HSE06 gives the (101) surface of RhSi3P3 (space group P21) (ending in Si over 2 P, from the bulk band edges) an electron affinity of 3.9 eV.
HSE06 gives W hopping between interstitial positions in α-quartz GeO2 (charge state +2) (remark: r2SCAN's barrier changed by +0.51 eV from the smaller supercell to the larger, so it may not be converged in the cell's size; In r2SCAN a form with the displaced host atom further from the guest, or the host further rearranged, lies up to 0.1 eV below the lowest compact form; this method missed its lab check) a migration barrier (along [0 0 1]) of 1.62 eV.
r2SCAN gives the C4Hf4Zr (110) surface (space group I4/m) (terminated by HfC over C and, on the other side, terminated by Zr over HfC) a mean surface energy of 2.59 J/m² and a mean tensile surface stress averaged over directions of 1.2 N/m.
r2SCAN gives the OsV (111) surface (space group Pm-3m) (terminated by half a plane of Os over V) a moment within spheres of topmost atoms (V) of 1.04 μB.
r2SCAN with HSE06 band edges predicts that Ge vacancy in MgGeP2 (space group I-42d) (in the growth that favours it most) (remark: further charges may be stable) has a formation energy with Fermi level at valence band top (charge -3) of 8.52 eV and a formation energy with Fermi level at valence band top (charge -4) of 10.67 eV.
r2SCAN with HSE06 band edges gives interstitial Li in RhF3 (space group R-3c) (in the growth that favours it most) (remark: further charges may be stable) a formation energy with Fermi level at valence band top (charge +1) of -0.87 eV and a formation energy with Fermi level at valence band top (charge 0) of 1.49 eV.
r2SCAN with HSE06 band edges predicts that O-site F in scheelite-type GeHfO4 (at the defect's most favorable μ limit) has a formation energy with Fermi level at valence band top (charge +1) of -2.60 eV, a formation energy with Fermi level at valence band top (charge 0) of 2.18 eV and a formation energy with Fermi level at valence band top (charge -1) of 6.65 eV.
HSE06 predicts that Cl on O's site in Li3NbO4 (space group P2/c) (site 4g at 0.26 0.14 0.02) (remark: further charges may be stable) has a transition level above valence band (+1/-1) of 4.12 eV and a transition level below conduction band (+1/-1) of 1.36 eV.
r2SCAN+rVV10 with HSE06 band edges predicts that a Br monovacancy in AsBa2BrSe3 (space group Pnma) (at the defect's most favorable μ limit) (remark: further charges may be stable) has a formation energy with Fermi level in mid gap of 1.50 eV.
r2SCAN with HSE06 band edges predicts that an In monovacancy in In6O12Te (space group R-3) (at the defect's most favorable μ limit) (remark: further charges may be stable) has a formation energy with Fermi level at valence band top (charge +3) of 2.70 eV, a formation energy with Fermi level at valence band top (charge +2) of 3.10 eV, a formation energy with Fermi level at valence band top (charge +1) of 4.19 eV, a formation energy with Fermi level at valence band top (charge 0) of 5.95 eV, a formation energy with Fermi level at valence band top (charge -1) of 7.89 eV and a formation energy with Fermi level at valence band top (charge -2) of 9.74 eV.
r2SCAN gives the O4Rb2Ru (101) surface (space group Pnma) (terminated by 2 O over Rb) a surface energy of 0.3 J/m2.
r2SCAN gives the Ge3IrLa (001) surface (space group I4mm) (terminated by Ir over 2 Ge) a work function of 4.8 eV.
r2SCAN gives the Mg5Zn2 (20-1) surface (space group C2/c) (terminated by MgZn over Mg) a tensile surface stress averaged over directions of 0.5 N/m.
HSE06 gives the H5NaO8P2 (100) surface (space group P21/c) (terminated by Na over O, from the bulk band edges) an electron affinity of 1.0 eV.
r2SCAN+rVV10 with HSE06 band edges predicts that S on the Ge site in GeS3Sn (space group P21/c) (at the defect's most favorable μ limit) has a formation energy with Fermi level in mid gap of 2.41 eV.
r2SCAN gives an isolated Al solute atom in CCr2V (space group Cmcm) (remark: it replaces V) a heat of solution at saturation of 0.16 eV and a change of volume of 1.1 Å³ per solute atom.